Simulation summary

When a (001)-oriented ferroelectric PbZr0.5Ti0.5O3 film (P4mm) sandwiched between short-circuited TiC(001) electrodes (17 cation planes thick, ending in (Zr,Ti)O2, ordered alloy, rock-salt TiC strained to fit the film, abrupt single-domain model, at the interface that the polarization points toward) is calculated with r2SCAN+rVV10 (remark: not checked against measurements; the electrode is strained by up to 7.7%), the area-normalised count of contacts from film zirconium to electrode titanium is 12.6 per nm², the shortest contact distance between film Zr and electrode Ti atoms is 3.13 Å and the mean interfacial bond length between film Zr and electrode Ti is 3.13 Å.